Calculated properties

formula & symmetry & system & functional & result \\
\hline
tetragonal NbZrSi2Sb2 & No. 99 & - & rev-vdW-DF2 & volume 19 Å³/atom \\
monoclinic NbLuO4 & No. 12 & - & DFT (PBEsol) & volume 15 Å³/atom \\
hexagonal ZrS2 & No. 186 & +1.2% [0001] uniaxial strain & HSE06+D3 & mean transverse strain -0.033 % \\
monoclinic Al2InScN4 & No. 12 & (100) in-plane biaxial strain of -0.8% & DFT (r2SCAN) & energy relative to the unstrained cell 2.461 meV/atom; mean in-plane stress, positive in tension -4.610 GPa \\
orthorhombic Al3Rh2IrRu3Ti3 & No. 44 & - & DFT (r2SCAN) & formation energy -1.1 eV/atom \\
tetragonal ScBa2O3Cl & No. 129 & - & LMBJ & mean electron effective mass 0.86 m_e \\
rhombohedral AlBiO3 & No. 161 & (11-20) in-plane biaxial strain of +2.4% & DFT (PBEsol) & volume 11 Å³/atom \\
K2CaSn2S4 & C2/m & - & AM05 & calculated band gap 1.1 eV \\
cubic NiTaSi & No. 216 & under an applied pressure of 5 GPa & WC & density of states within about 0.2 eV of the Fermi level 0.730 states/eV per atom; mean Fermi velocity 3.854 10⁵ m/s \\
tetragonal PbSi3 & No. 115 & - & DFT (PBEsol) & density of states within about 0.2 eV of the Fermi level 0.068 states/eV per atom \\
orthorhombic Pd2CaSrO6 & No. 38 & - & SevenNet-l3i5+D3(BJ) (machine-learned potential) & lowest optical phonon at the zone centre (negative if imaginary) 115.1 cm⁻¹ \\
CaPdTe & F-43m & - & DFT (r2SCAN) & hole mass (harmonic mean over directions) 0.127 m_e \\